Simulation summary

Task: estimate the MACE-MPA-0 (machine-learned potential) result for Co2ZnAs in Fm-3m.
Answer: polycrystalline longitudinal sound velocity 4.924 km s⁻¹, transverse acoustic velocity vT in polycrystalline form 1.875 km s⁻¹ and Debye temperature from elastic constants 275.4 K

Q: What does LDA give for diamond (carbon)?
A: The polycrystalline longitudinal sound velocity is 18.18 km s⁻¹, the transverse acoustic velocity vT in polycrystalline form is 12.27 km s⁻¹ and the Debye temperature from elastic constants is 2260 K.
In experiments on it, the longitudinal speed of sound is 18.1 km/s (diamond, 298 K), the transverse speed of sound is 12300 m/s, or 12.3 km/s (diamond) and the Debye temperature is 1860 K (diamond, approximate value).

Q: What does PBEsol give for TiVO4 in I-4m2 (started as Pmn21)?
A: The polycrystalline longitudinal sound velocity is 7.694 km s⁻¹, the transverse acoustic velocity vT in polycrystalline form is 3.349 km s⁻¹ and the Debye temperature from elastic constants is 507.5 K.

Q: What does MACE-MPA-0 (machine-learned potential) give for NaTe2O6 in Fd-3m?
A: The polycrystalline longitudinal sound velocity is 5.889 km s⁻¹, the transverse acoustic velocity vT in polycrystalline form is 3.403 km s⁻¹ and the Debye temperature from elastic constants is 446.0 K.